Simulation summary

bare θ-TaN(0001), ending in Ta, surface Ta atom (bonded to H and 3 N, and to S of the adsorbate; level with the adsorbate-free surface's top heavy atom) beside reacted EtSH (split into C2H5 (on Ta), S (on Ta) and H (on Ta)), coverage 1.12 per nm²
functional: PBEsol ΔSCF on r2SCAN+rVV10 geometries
remark: its lab check passed, but had no case like this; the surface is metastable, as it has a lower form; other products may be lower
ΔBE(Ta 4f7/2) vs. the substrate peak: -0.51 eV